We ran optB88-vdW on ordered Ta$_{0.75}$Nb$_{0.25}$S$_{2}$ [P$\bar{3}$m1] and found that its density of electronic states g(E) within roughly 0.4 eV on either side of the Fermi level is 0.490 states/eV per atom.

We ran MACE-MPA-0 (machine-learned potential) on a (11$\bar{2}$0)-oriented Li$_{2}$BiNbO$_{6}$ surface [R$\bar{3}$] (5.1 Å film) and found that its surface formation energy is 0.7 J/m².

When a (10$\bar{1}$0)-oriented wurtzite BP surface [P6$_{3}$mc] (5.5 Å film) is calculated with DFT (PBEsol), the surface formation energy is 1.6 J/m².

When a (001)-oriented TiPtSi surface [Pnma] (7.4 Å film) is calculated with PET-OMat-S (machine-learned potential), the surface formation energy is 2.1 J/m².

We ran optB88-vdW on a (110)-oriented tetragonal LaC$_{2}$ surface (8.3 Å film) and found that its density of electronic states g(E) within roughly 0.2 eV on either side of the Fermi level is 0.323 states/eV per atom.

When a (11$\bar{2}$0)-oriented AlN surface (9.4 Å film) is calculated with SCAN, the valence band maximum below the vacuum level is 6.1 eV. When AlN (P63mc) is measured, the ionisation energy is 9.5 eV (air-exposed epitaxial film, unchanged after sputter and anneal, synchrotron ARUPS).

We ran DFT (PBEsol) on ScRuP [P$\bar{6}$2m] and found that its density of electronic states g(E) within roughly 0.4 eV on either side of the Fermi level is 0.384 states/eV per atom.

We ran DFT (PBE) on a (11$\bar{2}$0)-oriented SiTiN$_{2}$ surface [R$\bar{3}$m] (8.3 Å film) and found that its density of electronic states g(E) within roughly 0.2 eV on either side of the Fermi level is 0.392 states/eV per atom.

When a (11$\bar{2}$0)-oriented FeCo$_{2}$ surface [P$\bar{3}$m1] (6.2 Å film) is calculated with DFT (PBEsol), the surface formation energy is 2.8 J/m².

We ran DFT (PBE) on the (10-10) surface of Li6AgZn [R-3m] (5.2 Å film) (remark: doubtful: it includes the strain energy of another functional's geometry) and found that its surface formation energy is 0.7 J/m².

We ran DFT (PBE) on zincblende Si$_{0.5}$Ge$_{0.5}$ and found that its calculated bandgap energy is 0.6 eV. In experiments on Si0.5Ge0.5 (alloy, amorphous), the optical gap is 1.43 eV (film, hydrogenated a-Si,Ge:H, about 50 at.% Ge, magnetron sputtered, Tauc plot).

When ordered TlSe$_{0.5}$S$_{0.5}$ [Ima2] is calculated with r2SCAN meta-GGA, the electron band mass is 0.27 m0.

When a 2D sheet of MoSTe [R3m] (4 layers) is calculated with DFT-LDA (remark: doubtful), the work function φ is 6.0 eV.

When the (001) surface of orthorhombic NaTaO3 [Pnma] (8.2 Å film) is calculated with DFT (PBEsol), the mean nearest-neighbour (NN) spacing is 1.999 Å, the film thickness measured between the outermost atomic centers is 7.471 Å and the shortest nearest-neighbor distance is 1.807 Å.

When a (110)-oriented AlInGaPSb$_{2}$ surface [C222$_{1}$] (11.5 Å film) is calculated with PBE0@PBE, the calculated bandgap energy is 1.9 eV.

When $\mathrm{Ag_{Cu}}$ in Pt$_{2}$CuAl [P4/mmm] (25% Ag) is calculated with WC, the density of electronic states g(E) within roughly 0.4 eV on either side of the Fermi level is 0.218 states/eV per atom.